First-principles data

## PtS2 [Pbca], sheet, 3 layers
r²SCAN+rVV10 results
mean distance to the nearest neighbour: 2.182 Å
height between the outermost atoms: 9.325 Å
mean spacing of the layers: 4.016 Å

## monoclinic Br2I2Pt [#12]
HSE06+D3(BJ) results
computed widest gap near the Fermi level: 0.913 eV
computed gap between filled and empty levels: 0.913 eV

## MgSc4Ag [P4/mmm]
PBEsol results
elastic constant C33: 71.06 GPa
elastic constant C44: 48.11 GPa
Poisson's ratio (Hill average): 0.317
longitudinal speed of sound in a polycrystal: 4.850 km/s
transverse speed of sound in a polycrystal: 2.510 km/s
elastic Debye temperature: 297.8 K

## CaMg8Rh4 [I4/mmm]
OFR2 results
formation energy: -0.33 eV/atom